[ωB97M-V//ωB97X-D3(BJ)] gaseous GaH2(py), name: dihydrido(pyridine)gallium (remark: not checked against measurements; a ground state's spin is unsure; spin-contaminated): adiabatic electron affinity = 0.64 eV
[B2GP-PLYP-D3(BJ)//ωB97X-D3(BJ)] gaseous TiI2, name: titanium diiodide (remark: not checked against measurements; a ground state's spin is unsure): adiabatic electron affinity = 1.57 eV
[ωB97M-V//ωB97X-D3(BJ)] gaseous Si(SiMe3)F3, name: trifluoro(trimethylsilyl)silane (remark: not checked against measurements; the ion is at best metastable; a dipole-bound anion wouldn't show in this basis): adiabatic electron affinity = -0.48 eV
[ωB97M-V//ωB97X-D3(BJ)] gaseous RuH(CO), name: carbonylhydridoruthenium (remark: not checked against measurements; a ground state's spin is unsure): adiabatic electron affinity = 1.01 eV, vertical detachment energy (VDE) of the anion = 1.93 eV